Simulation summary

We ran r2SCAN+rVV10 on a slab model of the monoclinic ZrO$_2$ (010) surface (P21/c, free-standing, 6 cation layers) (NH$_3$ coverage of 2 per 27 Å² on each side) (remark: not checked against measurements) and found that its surface stress σ$_s$ parallel to the 5.13 Å side of the cell (+ tensile, − compressive) is -1.01 N/m, its surface stress f$_⊥$ (perpendicular to the 5.13 Å cell edge, positive for tension) is 0.24 N/m and its absolute value of the shear surface stress τ$_{xy}$ with x parallel to the 5.13 Å lattice vector is 0.10 N/m.